Computed values

r²SCAN+U predicts that SnVO₄ [I4₁md, tetragonal] (temperature: 300) has a four-phonon contribution to the total scattering rate of heat-carrying phonons at room temperature (BTE, r2SCAN+U) of 22.2 % and a mean free path at which the normalized cumulative κ_ph reaches 0.5 at room temperature in r²SCAN+U BTE calculations of 8.4 nm. Boltzmann equation in r²SCAN gives KAlTe₂ [I4/mcm, tetragonal] an off-diagonal share of the lattice thermal conductivity at room temperature from r2SCAN Boltzmann transport of 4.80 %, a r2SCAN Boltzmann-transport lattice thermal conductivity anisotropy (highest/lowest direction) at room temperature of 4.61, a 300 K lattice thermal conductivity (LTC) in the lowest-κ direction from r2SCAN Boltzmann transport calculations of 0.84 W m⁻¹ K⁻¹, a mean relative phonon linewidth at room temperature (BTE, r2SCAN) of 1.94 % and an orientationally averaged κ_lat at room temperature from r2SCAN of 1.8 W m⁻¹ K⁻¹. r²SCAN+U predicts that BaW₂O₆ [C2/m, monoclinic] has a bulk modulus B_0 of 91 GPa. HSE06+D3 gives Ag₂GeSe₂S [Cmc2₁, orthorhombic] a heat of formation of -0.2 eV per atom. DFT (r2SCAN) predicts that Sc2ZrN3 [C2/m] has a minimum principal-axis plasma energy ħω_p,min of 5.59 eV, a ratio of the two largest principal plasma energies (smaller/larger) of 1, a flat-surface absorptance averaged over the solar spectrum of 40 %, a daylight transmittance at a film thickness of 10 nm of 94 %, a localized surface plasmon resonance quality factor −ε_1/ε_2 at 633 nm of 1.05 and a R(633 nm) of 46 %. DFT (PBEsol) predicts that WC-type HfS has a heat of formation of -1.7 eV per atom. DFT (r2SCAN) predicts that TlBa2TaO6 [Fm-3m] has a heat of formation of -2.7 eV per atom. DFT (r2SCAN) gives LaFe2Al8 [Pbam] a magnetic moment of 0.0 μB/atom. DFT (r2SCAN) gives LaYIn₆(112) surface [P4/mmm, tetragonal] an electron work function of 3.8 eV. DFT (r2SCAN) gives Sm₃WO₆Cl₃(21-30) surface [P6₃/m, hexagonal] (remark: perhaps lowered by a distortion) a surface energy γ of 0.6 J/m2. DFT (r2SCAN) gives BeB₂C₂ [Pmmn, orthorhombic] an interband spacing to the next-higher band at the electron band edge of 2.26 eV, a closest approach in energy of the top valence band to the next lower band around the VBM of 0.00 eV, a smallest principal effective mass of holes of 0.46 m_0, a maximum eigenvalue of the hole effective-mass tensor of 44.82 m_0, a depth of the highest opposite-spin valence state below the valence band maximum of 0.00 eV and an energy separation to the next band at the valence band maximum of 0.03 eV. the Boltzmann equation for a metal (r²SCAN, scaled by Ziman's formula, with PBEsol's spin-orbit correction) predicts that TaWC [P3m1] has a r2SCAN Ziman electron-phonon resistivity at 77 K, SOC-corrected where applicable of 1.73 μΩ cm. DFT (r2SCAN) predicts that Zr₄Tc [I4/m, tetragonal] has a bulk modulus B_0 of 108 GPa. DFT (r2SCAN) gives CoRu3 [P-6m2] a shear modulus of 163 GPa and an elastic modulus (E) of 411 GPa. DFT (r2SCAN) predicts that Y₃Co₄ [Immm, orthorhombic] has a cell volume per atom of 19 A^3/atom. DFT (r2SCAN) predicts that K₂AuGa [R3m, rhombohedral] has a variation of reflectance R with polarisation at 633 nm of 14 points, an avg. imaginary dielectric constant from band-to-band transitions (800–2500 nm) of 5.7, a mean absorption cross section per unit volume of a small sphere in water at wavelengths from 700 to 1350 nm of 24.6 μm² per μm³ and a mean absorption cross section per unit volume of a small sphere in water at wavelengths from 400 to 700 nm of 43.7 μm² per μm³.